DFT results

| Formula | Symmetry | Functional | Result |
|---|---|---|---|
| C7H8BiBr3Te | No. 14 | r2SCAN + spin-orbit coupling | valence-band spin splitting 0.00 meV; valence-band spin-splitting constant 0.00 eV Å; conduction-band spin splitting 0.00 meV; CB spin-splitting coefficient α 0.00 eV Å |
| Na4CeAc3S8 | No. 166 | r2SCAN+rVV10 | m*_DOS (electrons) 10 m_0; effective DOS N_c (T = 300 K) 8.1e+20 cm⁻³; spacing of the two lowest conduction bands in the spin channel of the CBM 0.01 eV; separation between the spin-up and spin-down conduction band minima 0.09 eV; density of states effective mass of holes 18 m_0; hole effective density of states (Nv) at room temperature 1.9e+21 cm⁻³ |
| KSr2TcO5 | No. 71 | DFT-r2SCAN | Tc–O nearest-neighbor distance 1.93 Å; Sr–O nearest-neighbor distance 2.45 Å; K–O nearest-neighbor distance 2.98 Å |
| Sr2CuGa3Sn4 | No. 115 | DFT-r2SCAN | density of states at the Fermi level 0.27 per eV per atom |